Compound & Symmetry & Case & Functional & Ionization potential (IP) [eV] \\
\hline
CO$_2$ & - & (0001)-cut slab, roughly 8 angstroms thick & PBE+D3(BJ) & 8.76 \\
PtSnSe$_2$S$_2$ & - & two-dimensional (2D) nanosheet & r2SCAN & 6.28 \\
A-Gd$_2$O$_3$(0001) surface & - & film 17.9 angstroms in thickness & PBE & 5.87 \\
CdZn4S5 & R3m & (11-20) surface, 7.7 Å film & PBEsol & 6.14 \\